DFT results

crystal & space group & method & result \\
\hline
La3Lu2Ga3O12 & Ia-3d & HSE06 & theoretical smallest direct band-gap energy E_g,dir 4.76 eV; theoretical band gap including spin-orbit coupling 4.72 eV \\
Cu2ZnGeTeS3 & #8 & HSE06 & theoretical smallest direct band-gap energy E_g,dir 1.17 eV; theoretical band gap including spin-orbit coupling 1.15 eV \\
Sn2TaF9 & #198 & HSE06 & theoretical smallest direct band-gap energy E_g,dir 4.60 eV \\
InSbSe & #156 & HSE06 & theoretical smallest direct band-gap energy E_g,dir 0.37 eV; theoretical band gap including spin-orbit coupling 0.26 eV \\
CuVO3 & Pnma & r²SCAN & theoretical smallest direct band-gap energy E_g,dir 0.75 eV \\
NaCr4Tc(CO)20(C2HNF2)3(CN)F2 & #1 & r2SCAN+rVV10 & theoretical smallest direct band-gap energy E_g,dir 2.15 eV \\
OsAs2Se & #1 & HSE06 & theoretical smallest direct band-gap energy E_g,dir 0.75 eV; theoretical band gap including spin-orbit coupling 0.76 eV \\
PaVO5 & Pbcm & r²SCAN & theoretical smallest direct band-gap energy E_g,dir 1.96 eV \\
Lu3Nb2WO12 & #2 & r²SCAN & theoretical smallest direct band-gap energy E_g,dir 1.06 eV \\
Zn4GeS6 & #9 & HSE06 & theoretical smallest direct band-gap energy E_g,dir 2.54 eV; theoretical band gap including spin-orbit coupling 2.53 eV; theoretical density 3.86 g/cm^3; energy relative to the most stable decomposition products 97 meV atom⁻¹ \\
ordered Hg0.5Cd0.5Te & #121 & HSE06 & theoretical smallest direct band-gap energy E_g,dir 1.70 eV \\
BAs3O6 & P-1 & HSEsol & theoretical smallest direct band-gap energy E_g,dir 5.40 eV; theoretical band gap including spin-orbit coupling 5.30 eV; theoretical density 3.37 g/cm^3; energy relative to the most stable decomposition products 37 meV atom⁻¹ \\
LiTiRhGe & #216 & HSE06 & theoretical smallest direct band-gap energy E_g,dir 2.27 eV; theoretical band gap including spin-orbit coupling 1.86 eV \\
Sr3CaTa2O9 & #14 & HSE06 & theoretical smallest direct band-gap energy E_g,dir 5.38 eV \\
silicon dicarbodiimide & #224 & HSE06 & theoretical smallest direct band-gap energy E_g,dir 5.57 eV; theoretical density 1.23 g/cm^3; energy relative to the most stable decomposition products 235 meV atom⁻¹ \\
K2ZrTe3 & #12 & HSE06 & theoretical smallest direct band-gap energy E_g,dir 1.89 eV; theoretical band gap including spin-orbit coupling 1.49 eV \\